Simulation summary

| Compound | Symmetry | Case | Functional | Remark | Average electron effective mass [m0] |
|---|---|---|---|---|---|
| C7H9NO2S | #1 | biaxially strained by -0.75% in the (100) plane | r²SCAN+D3(BJ) | doubtful | 2.50 |
| GeSiO4 | C2 | - | DFT (PBEsol) | - | 0.57 |
| Al2AuCuS4 | #82 | under 2 GPa | DFT-LDA | - | 0.18 |
| Mg4S2SeTe | #115 | - | HLE17 | - | 0.30 |
| Al4InP2As3 | #44 | cell parameters taken from InGa4P2As3 | SCAN | - | 0.34 |
| C3H3BrN2O3 | #11 | - | r²SCAN+rVV10 | - | 4.09 |
| C4H4O2 | P21 | at 1 GPa | r²SCAN+D3(BJ) | - | 1.67 |
| C6BrCl2N3O6 | #5 | under 1.5 GPa | DFT-LDA | doubtful | 5.91 |